Calculations on Sr<sub>2</sub>AlNbO<sub>6</sub> (Fm-3m) with HSE06 yield a mean atomic volume of 11.7 Å³ per atom.
With rVV10, we obtain for ZrMoS<sub>4</sub> (Pm) (-1.5% biaxial strain parallel to (001)) an average DOS within approximately ±0.2 eV of the Fermi level of 0.630 states/eV per atom, an elastic strain energy of 5.677 meV atom⁻¹ and a mean in-plane stress σ<sub>∥</sub> (positive = tensile) of -3.068 GPa.